{"formula": "an O vacancy near the interface of SiO2 on Si(001) (model 3)", "case": "0.1 Å into the amorphous SiO2 from interface 1, total charge +1, reaction: Si-H-Si → Si-Si + H on a nearby anion", "xc": "r2SCAN + transition-state theory with a kT/h prefactor", "remark": "one path at one site in one model; more than one step, with one saddle converged; not checked against measurements", "log10 of the forward rate constant (s⁻¹) from the ZPE-corrected barrier at 125 °C": -9.5, "log10 of the forward rate constant (s⁻¹) from the ZPE-corrected barrier at 400 °C": -0.1, "log10 of the backward rate constant in s⁻¹, including ZPE correction, at 125 °C": 1.7, "log10 of the backward rate constant in s⁻¹, including ZPE correction, at 400 °C": 6.5}
{"formula": "O vacancy near the a-Al2O3/SnO(001) interface", "case": "1.7 Å into the amorphous Al2O3 from interface 1, total charge 0, reaction: the O vacancy + H2 → 2 H on its cations", "xc": "HSE06+D3(BJ) + transition-state theory with a kT/h prefactor", "remark": "one path at one site in one model; not checked against measurements", "log10 of the forward rate constant (s⁻¹) from the ZPE-corrected barrier at 125 °C": 2.3, "log10 of the forward rate constant (s⁻¹) from the ZPE-corrected barrier at 400 °C": 6.9, "log10 of the backward rate constant in s⁻¹, including ZPE correction, at 125 °C": -6.5, "log10 of the backward rate constant in s⁻¹, including ZPE correction, at 400 °C": 1.7}
{"formula": "near-interfacial V_O in Si0.5Ge0.5(001)/SiO2/HfO2 (Si0.5Ge0.5 pseudomorphic to Si)", "case": "1.1 Å into the amorphous SiO2 from interface 1, the upper (001) face of Si0.5Ge0.5 against SiO2, total charge 0, reaction: Si-Si + H2O → Si-OH + H-Si", "xc": "HSE06 + transition-state theory with a kT/h prefactor", "remark": "one path at one site in one model; may include a change elsewhere in the stack; not checked against measurements", "log10 of the forward rate constant (s⁻¹) from the ZPE-corrected barrier at 125 °C": 7.5, "log10 of the forward rate constant (s⁻¹) from the ZPE-corrected barrier at 400 °C": 9.9, "log10 of the backward rate constant in s⁻¹, including ZPE correction, at 125 °C": -22.6, "log10 of the backward rate constant in s⁻¹, including ZPE correction, at 400 °C": -7.8}
{"formula": "O vacancy near the Al2O3/In-terminated InP(001) interface", "case": "0.1 Å into the amorphous Al2O3 from interface 1, the upper cation-terminated (001) face of InP against Al2O3, total charge 0, reaction: the O vacancy + H2 → 2 H on its cations", "xc": "r2SCAN + transition-state theory with a kT/h prefactor", "remark": "one path at one site in one model; not checked against measurements", "log10 of the forward rate constant (s⁻¹) from the ZPE-corrected barrier at 125 °C": 2.8, "log10 of the forward rate constant (s⁻¹) from the ZPE-corrected barrier at 400 °C": 7.1}
{"formula": "an O vacancy near the interface of orthorhombic Hf0.5Zr0.5O2(100) on amorphous SiO2", "case": "5.9 Å into the orthorhombic Hf0.5Zr0.5O2 from interface 1, total charge +2, reaction: H in the O vacancy + H on a nearby anion → the vacancy + H2", "xc": "r2SCAN + transition-state theory with a kT/h prefactor", "remark": "one path at one site in one model; the reactants have a lower arrangement; not checked against measurements", "log10 of the forward rate constant (s⁻¹) from the ZPE-corrected barrier at 125 °C": 3.2, "log10 of the forward rate constant (s⁻¹) from the ZPE-corrected barrier at 400 °C": 7.4}
{"formula": "N dangling bond bonded to three Ga, close to the interface of SiO2 on polar Al0.25Ga0.75N faces", "case": "0.9 Å into the Al0.25Ga0.75N from interface 2, the N face, (000-1), of Al0.25Ga0.75N against SiO2, total charge 0, reaction: N-H + H′2 → N-H′ + HH′", "xc": "HSE06 + transition-state theory with a kT/h prefactor", "remark": "one path at one site in one model; not checked against measurements", "log10 of the forward rate constant (s⁻¹) from the ZPE-corrected barrier at 125 °C": -19.1, "log10 of the forward rate constant (s⁻¹) from the ZPE-corrected barrier at 400 °C": -5.8, "log10 of the backward rate constant in s⁻¹, including ZPE correction, at 125 °C": -19.1, "log10 of the backward rate constant in s⁻¹, including ZPE correction, at 400 °C": -5.8}
{"formula": "intact Si-Si bond near the interface of SiO2 atop strain-relaxed Si0.5Ge0.5(001)", "case": "0.7 Å into the Si0.5Ge0.5 from interface 2, total charge 0, reaction: Si-Si + H2 → Si-H + H-Si", "xc": "HSE06 + transition-state theory with a kT/h prefactor", "remark": "one path at one site in one model; not checked against measurements", "log10 of the forward rate constant (s⁻¹) from the ZPE-corrected barrier at 125 °C": -13.1, "log10 of the forward rate constant (s⁻¹) from the ZPE-corrected barrier at 400 °C": -2.2, "log10 of the backward rate constant in s⁻¹, including ZPE correction, at 125 °C": -0.7, "log10 of the backward rate constant in s⁻¹, including ZPE correction, at 400 °C": 5.1}
{"formula": "SiO2 on pseudomorphic Si0.75Ge0.25(001) with the in-plane lattice constant of Si", "case": "Si dangling bond (backed by two Si and one Ge, a centre of the Pb family) near the interface, 0.9 Å into the Si0.75Ge0.25 from interface 1, total charge 0, reaction: Si-H + NH3 → Si-NH2 + H2", "xc": "r2SCAN + transition-state theory with a kT/h prefactor", "remark": "one path at one site in one model; not checked against measurements", "log10 of the forward rate constant (s⁻¹) from the ZPE-corrected barrier at 125 °C": -4.2, "log10 of the forward rate constant (s⁻¹) from the ZPE-corrected barrier at 400 °C": 3.0, "log10 of the backward rate constant in s⁻¹, including ZPE correction, at 125 °C": -4.4, "log10 of the backward rate constant in s⁻¹, including ZPE correction, at 400 °C": 2.9}
{"formula": "Si dangling-bond defect with one Si-O and two Si-Si back bonds near the interface between the HfO2/SiO2 gate dielectric and Si(001) (model 2)", "case": "0.5 Å into the Si from interface 1, the upper (001) face of Si against SiO2, total charge 0, reaction: Si• + HCl → Si-Cl + H", "xc": "LC-ωPBE + transition-state theory with a kT/h prefactor", "remark": "one path at one site in one model; not checked against measurements", "log10 of the forward rate constant (s⁻¹) from the ZPE-corrected barrier at 125 °C": 4.7, "log10 of the forward rate constant (s⁻¹) from the ZPE-corrected barrier at 400 °C": 8.3, "log10 of the backward rate constant in s⁻¹, including ZPE correction, at 125 °C": 2.6, "log10 of the backward rate constant in s⁻¹, including ZPE correction, at 400 °C": 7.0}
{"formula": "near-interface Si dangling bond backed by three Si, Al2O3 on Si(001)", "case": "0.9 Å into the Si from interface 1, the upper (001) face of Si against Al2O3, total charge -1, reaction: Si-H + H in a bond of the channel → bare Si + H2", "xc": "HISS + transition-state theory with a kT/h prefactor", "remark": "one path at one site in one model; the bonds that change differ from those named; the same calculation in HSE06 missed its lab check", "log10 of the forward rate constant (s⁻¹) from the ZPE-corrected barrier at 125 °C": -15.0, "log10 of the forward rate constant (s⁻¹) from the ZPE-corrected barrier at 400 °C": -3.4}
{"formula": "near-interface N dangling bond with two Si back bonds for Si3N4 on polar-oriented Al0.25Ga0.75N", "case": "4.8 Å into the amorphous Si3N4 from interface 2, the N face, (000-1), of Al0.25Ga0.75N against Si3N4, total charge 0, reaction: N-H + H′2 → N-H′ + HH′", "xc": "RPBE + transition-state theory with a kT/h prefactor", "remark": "one path at one site in one model; more than one step, with one saddle converged; HSE06 and r2SCAN have different tops; not checked against measurements", "log10 of the forward rate constant (s⁻¹) from the ZPE-corrected barrier at 125 °C": -6.0, "log10 of the forward rate constant (s⁻¹) from the ZPE-corrected barrier at 400 °C": 1.9, "log10 of the backward rate constant in s⁻¹, including ZPE correction, at 125 °C": -6.0, "log10 of the backward rate constant in s⁻¹, including ZPE correction, at 400 °C": 1.9}
{"formula": "dangling bond of Si3≡C• type near the SiO2 interface with both polar faces of 4H-SiC (model 4)", "case": "0.7 Å into the 4H-SiC from interface 2, the C face, (000-1), of 4H-SiC against SiO2, total charge 0, reaction: C• + H2 → C-H + H", "xc": "RPBE + transition-state theory with a kT/h prefactor", "remark": "one path at one site in one model; the same calculation in HSE06 missed its lab check", "log10 of the forward rate constant (s⁻¹) from the ZPE-corrected barrier at 125 °C": 8.4, "log10 of the forward rate constant (s⁻¹) from the ZPE-corrected barrier at 400 °C": 10.5}
{"formula": "unsaturated Ga bond with As_2O back-bonds near the interface of Al2O3 on cation-terminated In0.5Ga0.5As(001)", "case": "0.5 Å into the In0.5Ga0.5As from interface 2, the lower cation-terminated (001) face of In0.5Ga0.5As against Al2O3, total charge -1, reaction: Ga-H + H in a bond of the channel → bare Ga + H2", "xc": "HSE06 + transition-state theory with a kT/h prefactor", "remark": "one path at one site in one model; the bonds that change differ from those named; not checked against measurements", "log10 of the forward rate constant (s⁻¹) from the ZPE-corrected barrier at 125 °C": 3.6, "log10 of the forward rate constant (s⁻¹) from the ZPE-corrected barrier at 400 °C": 7.6, "log10 of the backward rate constant in s⁻¹, including ZPE correction, at 125 °C": 5.4, "log10 of the backward rate constant in s⁻¹, including ZPE correction, at 400 °C": 8.7}
{"formula": "regular arsenic-arsenic bond near the interface of Al2O3 with the arsenic-terminated (001) face of GaAs", "case": "1.0 Å into the GaAs from interface 1, the upper As-terminated (001) face of GaAs against Al2O3, total charge 0, reaction: among the atoms of As-As + HF, a step that breaks As-H and forms As-H", "xc": "HSE06 + transition-state theory with a kT/h prefactor", "remark": "one path at one site in one model; a more direct path may be much lower; not checked against measurements", "log10 of the forward rate constant (s⁻¹) from the ZPE-corrected barrier at 125 °C": -8.1, "log10 of the forward rate constant (s⁻¹) from the ZPE-corrected barrier at 400 °C": 0.7, "log10 of the backward rate constant in s⁻¹, including ZPE correction, at 125 °C": -1.4, "log10 of the backward rate constant in s⁻¹, including ZPE correction, at 400 °C": 4.7}
{"formula": "near-interface Ge dangling bond backed by three Ge, GeO2 on Ge(001)", "case": "0.9 Å into the Ge from interface 1, total charge 0, reaction: Ge-H → bare Ge + H on a nearby anion", "xc": "RPBE + transition-state theory with a kT/h prefactor", "remark": "one path at one site in one model; not checked against measurements", "log10 of the forward rate constant (s⁻¹) from the ZPE-corrected barrier at 125 °C": 9.2, "log10 of the forward rate constant (s⁻¹) from the ZPE-corrected barrier at 400 °C": 11.0}